Simulation summary

We ran r2SCAN on In₃ZnMg₄Ba₂ in No. 115 and found that its absorption cross section per unit volume of a small sphere in water from 400 to 700 nm is 20 μm²/μm³ and its absorption cross section per unit volume of a small sphere in water from 700 to 1350 nm is 7.7 μm²/μm³.
We ran r2SCAN+rVV10 on the 193Ir Mössbauer spectrum of IrTlK₂Br₆ in No. 148 and found that its chemical isomer shift of Ir relative to iridium metal is -2.01 mm/s.
We ran r2SCAN+rVV10 on AlInZn₃Se₆ in No. 146 and found that its ΔE_f is -0.83 eV/atom.
We ran r2SCAN on Rh₃Pd₂AgSe₈ in No. 160 and found that its lightness (L*) is 74, its a* value is -1, its b* coordinate in CIELAB colour space is -1 and its CIELAB chroma C* is 2.
When PtFeNb₁₄ in No. 123 is calculated with r2SCAN, the mean atoms-in-molecules (AIM) charge on Nb is 0.18 e, the mean atoms-in-molecules (AIM) charge on Fe is -0.67 e and the mean atoms-in-molecules (AIM) charge on Pt is -1.86 e.
When C₈H₉F₂N₃O₄ in No. 4 is calculated with r2SCAN+rVV10, the G is 9.2 GPa, the elastic modulus (E) is 23.6 GPa, the negative ratio of transverse to axial strain is 0.29, the ρ is 1.83 g cm⁻³, the bulk modulus of elasticity is 16.5 GPa and the universal elastic anisotropy (A_U) is 1.2.
When PbRbCs₂F₆ in No. 166 is calculated with r2SCAN, the mean atoms-in-molecules (AIM) charge on Cs is 0.92 e, the mean atoms-in-molecules (AIM) charge on Rb is 0.90 e, the mean atoms-in-molecules (AIM) charge on Pb is 2.02 e and the mean atoms-in-molecules (AIM) charge on F is -0.79 e.
When Sn₂Ba₃Ge₂ in No. 71 is calculated with r2SCAN, the tin electric field gradient (V_zz) is -19.9 ×10²¹ V/m², the asymmetry parameter of the electric field gradient at Sn is 0.43, the germanium electric field gradient (V_zz) is -10.8 ×10²¹ V/m², the asymmetry parameter of the electric field gradient at Ge is 0.05, the Ge quadrupolar coupling constant C_Q (absolute value) is 51.4 MHz and the highest nuclear quadrupole resonance frequency of germanium is 8.57 MHz.
We ran r2SCAN on TiSi₂ in No. 62 and found that its mean atoms-in-molecules (AIM) charge on Ti is 1.27 e and its mean atoms-in-molecules (AIM) charge on Si is -0.63 e.
We ran r2SCAN+rVV10 on CsAgUTe3 in Cmcm and found that its ΔE_f is -0.98 eV/atom.
We ran r2SCAN on OsRb₅O₆ in No. 12 and found that its total magnetic moment per atom is 0.08 μB per atom.
We ran r2SCAN on the 119Sn Mössbauer spectrum of Sn₂₁O₂₀H₁₄Cl₁₆ in No. 155 and found that its average Mössbauer isomer shift (IS) referenced to CaSnO₃ or SnO₂ is 3.36 mm/s.
When V₂MnBaO₈ in No. 147 is calculated with r2SCAN+U, the mean atoms-in-molecules (AIM) charge on Ba is 1.69 e, the mean atoms-in-molecules (AIM) charge on Mn is 2.10 e, the mean atoms-in-molecules (AIM) charge on V is 2.28 e and the mean atoms-in-molecules (AIM) charge on O is -1.04 e.
We ran r2SCAN on Ga₃PtNb₁₂ in No. 47 and found that its spectral width of the hyperbolic regime is 0.00 eV and its average imaginary part of the interband relative permittivity (800–2500 nm) is 60.
We ran r2SCAN on TiPaNaO₅ in No. 15 and found that its distance between the nearest titanium and oxygen atoms is 1.81 Å, its distance between the nearest protactinium and oxygen atoms is 2.13 Å and its distance between the nearest sodium and oxygen atoms is 2.30 Å.
When Tl₃YP₂O₈ in No. 164 is calculated with r2SCAN, the n(Tl 6s) per atom summed over filled states is 1.8, the occupied Tl 6s band center relative to the valence band maximum is -2.59 eV, the n(Tl 6p) per atom summed over filled states is 0.5, the occupied Tl 6p band center relative to the valence band maximum is -3.03 eV, the n(Y 4d) per atom summed over filled states is 1.2 and the occupied Y 4d band center relative to the valence band maximum is -3.73 eV.